[hybrid DFT (HSE06)] MgAgAs-type TiPtGe, Y substituting for Pt, 1 out of 8 (remark: doubtful: it includes the strain energy of another functional's geometry): substitution energy = 7.33 eV
[r2SCAN+SOC] hexagonal SrTiSn3 (space group P6_3/mmc), vanadium substituting for Ti, 1 out of 6: density of states within about 0.4 eV of the Fermi level = 0.517 states/eV per atom
[HISS] monoclinic Ca2SnGeTe4 (space group P2/m): theoretical widest gap near the Fermi level = 1.797 eV, theoretical gap between filled and empty levels = 1.797 eV
[DFT (r2SCAN)] 3R-silver gallium oxide, Te substituting for Ga, 1 out of 13 (remark: doubtful): substitution energy = 5.57 eV
[DFT (r2SCAN)] hexagonal AgCuFe2O4 (space group P-6m2), neutral Cu-on-Fe antisite, 32-atom supercell, referenced to the pure elements (remark: doubtful): formation energy = 2.35 eV
[DFT (PBEsol)] monoclinic Ba2Ca2Au4BiSb3 (space group Cm): energy of mixing from BaCaAu2Sb2 and BaCaAu2Bi2 in the P-3m1 structure = 1.011 meV/atom
[evGW0@r2SCAN] Mg8SiSn3 (space group Pm-3m), (111) surface, 3.8 Å film: theoretical smallest direct gap = 1.298 eV
[DFT (LDA)] monoclinic MgV2Cl6 (space group C2/m), sheet, number of layers: 1 (remark: not the ground state; doubtful): mean electron effective mass = 1.61 electron masses
[optB88-vdW] InGa3 (space group I4/mmm), (100) surface, 6.1 Å film (remark: doubtful: it includes the strain energy of another functional's geometry): surface energy = 0.47 J/m²
[N12-SX] Hg2SeS (space group Cm) (remark: doubtful: it includes the strain energy of another functional's geometry): energy of mixing from HgSe and HgS in the P63mc structure = 8.388 meV/atom
[DFT (r2SCAN)] L12 Pt3Sn, Ni substituting for Sn, 1 out of 8: density of states within about 0.4 eV of the Fermi level = 0.513 states/eV per atom, spin polarisation near the Fermi level = -23.24 %, largest spin moment on one atom = 1.264 μB
[r2SCAN+D4] CaMg5As4 (space group P-3m1), (11-20) surface, 8.6 Å film: surface energy = 0.95 J/m²